Calculated properties

- ThSb2 (space group P4/nmm): r2SCAN+rVV10 formation energy -0.9 eV/atom